Calculated properties

Calculations on Cl loss from adsorbed MoO(NH3)Cl2 to give MoO(NH3)Cl* and Cl* on β-Mo2N(001) with Mo/N termination with harmonic transition-state theory on r2SCAN+rVV10//rev-vdW-DF2 (remark: the same calculation in rev-vdW-DF2 missed its lab check on barriers) yield a log₁₀ of the forward rate constant k_f (s⁻¹) at 200 °C of 12.6, a log₁₀ of the forward rate constant k_f (s⁻¹) at 300 °C of 12.6, a log₁₀ of the forward rate constant k_f (s⁻¹) at 400 °C of 12.7 and a log₁₀(k_−1/s⁻¹), reverse step, per site with θ = 1 for each reacting adsorbate, T = 300 °C of 9.3.
With HSE06 on r2SCAN geometries, we obtain for an O atom (bonded to 2 In and 1 Ga at 1.83 to 2.19 Å) in amorphous InGaZnO4 with a low mass density of 5.53 g cm⁻³ (defect-free, quenched sample 5) (remark: such values missed their lab check; a learned potential made the glass) a ¹⁷O quadrupole coupling constant (C_Q) of 5.49 MHz.
With PBEsol, we obtain for ZrO2:(Mg,Mo) in the polar Pca2₁ phase, on 3.12% and 3.12% of cation sites respectively (stress-free, one quasi-random Zr30MgMoO64 cell) (remark: not checked against measurements) a mean electronic dielectric constant of 5.62.
With r2SCAN+rVV10, we obtain for a Br atom (bonded to 3 Ru of the surface) of reacted Br2 (split into 2 × Br (on Ru)) on Ru(0001) with one fcc-bound H atom per top-layer Ru atom (coverage 0.99 per nm²) (remark: other products may be lower) a smallest r(Br–Ru) to a substrate atom of 2.57 Å, a d_max(Br–Ru) to the surface of 2.59 Å and a height above the topmost non-hydrogen atom of the adsorbate-free surface of 2.1 Å.
Calculations on the aqueous cleavage of the Si-O bond of Si(CH3)3-OSiH3 (a cluster model of a low-k organosilicate) by HF2⁻ with NH4⁺ (3 further explicit waters, etchant at 1 mol/L, its parts already together, direct path with no adduct) with PBE0-D3(BJ)/SMD//B3LYP-D4 (remark: this method missed its lab check; the change with temperature is unreliable) yield a log10 of the per-bond transition state theory rate in s⁻¹ at 80 °C with 1 M preformed etchant complex of -1.0.
Calculations on As_O in m-zirconium(IV) oxide (charge +2, spin 1/2, on the O site with 3 Zr at a mean 2.09 Å, about C1 symmetry, nucleus: O with 4 Zr at 2.05 to 2.34 Å, 2.57 Å from the atom with the most spin) with PBEsol on HSE06 geometries (remark: this charge is never the stable one) yield a ¹⁷O Fermi contact term of -12.1 MHz, an anisotropic ¹⁷O hyperfine coupling constant b (A∥ = a + 2b) of -3.89 MHz, an electric quadrupole interaction constant eQV_zz/h of O-17 of -1.22 MHz and a Voronoi spin population of the atom of 0.029 electrons.
Calculations on Hf-alloyed RP Sr2TiO4 (2 Ti → Hf per 4 f.u.) (lowest arrangement found, stress-free, space group P21/c, the ideal Ruddlesden-Popper cell's axes a ≤ b, single domain at 0 K and fixed strain) with LDA (remark: the same calculation in r2SCAN+rVV10 missed its lab check) yield a directionally averaged static relative permittivity ε_r of 28.6, a static ε_r (E ∥ a) of 34.3, a zero-frequency dielectric constant for E ∥ b of 34.3 and a c-axis static dielectric constant of 17.2.
With PBEsol on rescaled r2SCAN geometries (VASP), we obtain for Ag_Au at the ISF on the (111) plane in cubic gold [Fm-3m, #225] (remark: not checked against measurements) a ΔE_seg (site adjacent to the fault plane, nearest position, negative = segregation favored) of 0.004 eV and a minimum segregation energy among sites near the fault, negative if attractive of 0.002 eV.
Calculations on hydrogen interstitial (H_i) in amorphous In-Zn oxide with In:Zn = 2:1 (168-atom sample no. 2) with r2SCAN + transition-state theory (remark: a learned potential made the glass; the activation energy is too high, to judge by measurements) yield a defect diffusivity at 100 °C in charge state +1, as log10(D in cm²/s) of -18.9, a defect diffusivity at 200 °C in charge state +1, as log10(D in cm²/s) of -15.1, a defect diffusivity at 300 °C in charge state +1, as log10(D in cm²/s) of -12.6 and a defect diffusivity at 400 °C in charge state +1, as log10(D in cm²/s) of -10.9.
Calculations on the aqueous species Zn(C3H6NO2)(H2O)4⁺ (octahedral, singlet, ligand bound by 1 amine N and 1 carboxyl O; ligand, in any protonation state: L-alaninate) with B3LYP-D4/C-PCM with no outer waters yield a Zn–O(carboxyl) bond length of 2.067 Å, a Zn–N(amine) bond length of 2.108 Å, a shortest Zn–OH2 bond length of 2.146 Å and a longest Zn–O(aqua) distance of 2.205 Å.
Calculations on trigonal silicon(IV) oxide [P3_121, #152] (α-quartz structure, in compression along [2-1-10], other stresses relaxed) with r²SCAN yield a d(Si–O) of the most stretched bond at compressive strain ε_c = 10% of 1.624 Å, a d(Si–O) of the most stretched bond at compressive strain ε_c = 12% of 1.627 Å, a d(Si–O) of the most stretched bond at compressive strain ε_c = 14% of 1.631 Å, a d(Si–O) of the most stretched bond at compressive strain ε_c = 16% of 1.637 Å, a d(Si–O) of the most stretched bond at compressive strain ε_c = 18% of 1.644 Å and a d(Si–O) of the most stretched bond at compressive strain ε_c = 19% of 1.648 Å.
With scalar-relativistic LDA, we obtain for a two-atom system of uncharged B and K in free space (lowest electronic state found, relative to the separate atoms) (remark: not checked against measurements) an interaction energy at a separation of 0.3 Å of 988.2 eV, an interaction energy at a separation of 0.35 Å of 685.2 eV, an interaction energy at a separation of 0.4 Å of 491.8 eV, an interaction energy at a separation of 0.45 Å of 365.5 eV, an interaction energy at a separation of 0.5 Å of 280.9 eV and an interaction energy at a separation of 0.6 Å of 177.7 eV.
Calculations on Al/Ni-terminated NiAl(110) with one Al atom 2.1 Å below the surface replaced by Sc with r2SCAN+rVV10 on rescaled rev-vdW-DF2 geometries (remark: the same calculation in rev-vdW-DF2 missed its lab check on pure metals) yield a Sc-for-Al substitution energy vs. solid scandium and aluminum of 0.61 eV and an energy change on moving the impurity to this site from an equivalent site 4.2 Å below the surface of -0.11 eV.
Calculations on Al-vacancy-assisted migration of Al-site Y in α-aluminum(III) oxide [R-3c, #167] (path: the lowest for long-range travel, charge -3) with r²SCAN (remark: not checked against measurements) yield a migration barrier E_m of 2.46 eV.
Calculations on a Zn atom (bonded to 4 O; 3.75 Å from the defect) at an O vacancy holding one H (charge +1; as H on metal; the missing O was bonded to 2 Ga and 2 Zn; nearest metals Ga at 1.8 Å, Zn at 2.0 Å, Ga at 2.5 Å, Zn at 2.7 Å and Zn at 2.9 Å) in amorphous Ga-Zn oxide (Ga:Zn = 1:1) with HSE06 on r2SCAN geometries (remark: such values missed their lab check; a learned potential made the glass) yield a C_Q(⁶⁷Zn) of -21.9 MHz.
With ωB97X-D3(BJ), we obtain for the transition state of the gas-phase protolysis Al(CH3)3 + HCl → Al(CH3)2Cl + CH4 (singlet path) a distance between the H and C atoms of the bond being made of 1.68 Å and a Mayer bond index for the forming H-C bond of 0.18.